DFT (LDA) run on cubic perovskite LaMnO₃, under 9 GPa finished: near-Fermi-level density of states (DOS, window half-width ≈ 0.2 eV) = 0.275 states/eV per atom, spin polarization around the Fermi energy = -24.82 %, maximum atom-resolved spin moment = 2.858 μB [measured: LaMnO3 (perovskite, Pnma) at ambient pressure: ordered moment = 3.9 μB (for Mn)]
LDA (VWN) run on BiNbSe₄ (bismuth niobium selenide) [No. 187] finished: near-Fermi-level density of states (DOS, window half-width ≈ 0.2 eV) = 0.855 states/eV per atom
DFT-PBE run on Zr2HfTaGe4 [Pmmm] finished: near-Fermi-level density of states (DOS, window half-width ≈ 0.2 eV) = 0.462 states/eV per atom
DFT-PBEsol run on In₂S (indium sulfide) [No. 224] finished: near-Fermi-level density of states (DOS, window half-width ≈ 0.2 eV) = 1.292 states/eV per atom
DFT (LDA) run on Pt₂IrNiSi₄ (platinum iridium nickel silicide) [No. 6], -1.5% strain applied along the [001] axis finished: near-Fermi-level density of states (DOS, window half-width ≈ 0.2 eV) = 0.260 states/eV per atom
optB88-vdW run on Ti₂Nb₂CN₃ [No. 47], +0.5% strain applied along the [010] axis finished: near-Fermi-level density of states (DOS, window half-width ≈ 0.2 eV) = 0.406 states/eV per atom
DFT-r2SCAN run on WRu intermetallic [No. 187] finished: near-Fermi-level density of states (DOS, window half-width ≈ 0.2 eV) = 0.754 states/eV per atom, average electron speed at the Fermi level = 5.313 10⁵ m/s
MS2 run on Cu [Fm-3m] finished: near-Fermi-level density of states (DOS, window half-width ≈ 0.2 eV) = 0.295 states/eV per atom, average electron speed at the Fermi level = 10.98 10⁵ m/s
DFT-PBEsol run on HfZr₃C₃N [No. 160], (112̄0) in-plane biaxial strain of +1.6% finished: near-Fermi-level density of states (DOS, window half-width ≈ 0.2 eV) = 0.165 states/eV per atom, strain energy per atom = 10.30 meV per atom, avg. in-plane stress (+ = tension) = 8.257 GPa
DFT-PBEsol run on PtNi₃GeSi₃ [No. 6], (010) in-plane biaxial strain of +2.4% finished: near-Fermi-level density of states (DOS, window half-width ≈ 0.2 eV) = 0.348 states/eV per atom, strain energy per atom = 7.373 meV per atom, avg. in-plane stress (+ = tension) = 3.392 GPa
DFT-r2SCAN run on LaFe₂P₂ (lanthanum iron phosphide) [No. 139], (001) in-plane biaxial strain of +0.8% finished: near-Fermi-level density of states (DOS, window half-width ≈ 0.2 eV) = 0.665 states/eV per atom
DFT (LDA) run on Ba₂RuTaO₆ (barium ruthenium tantalum oxide) [No. 225] finished: near-Fermi-level density of states (DOS, window half-width ≈ 0.2 eV) = 0.394 states/eV per atom, spin polarization around the Fermi energy = -51.89 %, maximum atom-resolved spin moment = 0.698 μB
DFT-PBEsol run on Fe₂Co₃Ni₃ intermetallic [No. 115] finished: near-Fermi-level density of states (DOS, window half-width ≈ 0.2 eV) = 0.774 states/eV per atom, spin polarization around the Fermi energy = -50.62 %, maximum atom-resolved spin moment = 2.691 μB
DFT-r2SCAN run on CuGe₃Te₄ [No. 65], under 2 GPa finished: near-Fermi-level density of states (DOS, window half-width ≈ 0.2 eV) = 0.371 states/eV per atom
DFT-PBEsol run on LiCaCuAl [F-43m] finished: near-Fermi-level density of states (DOS, window half-width ≈ 0.2 eV) = 0.606 states/eV per atom, average electron speed at the Fermi level = 4.166 10⁵ m/s
DFT (LDA) run on gamma-ZrH [P42/mmc], at 12 GPa finished: near-Fermi-level density of states (DOS, window half-width ≈ 0.2 eV) = 0.499 states/eV per atom, average electron speed at the Fermi level = 3.961 10⁵ m/s